Calculations on Ru₈Si [I4/mmm] (-1.2% uniaxial strain along [110]) with PET-OMat-S (machine-learned potential) yield a ΔE vs. the undeformed cell of 1.600 meV/atom and a uniaxial tensile stress (negative in compression) of -3.069 GPa.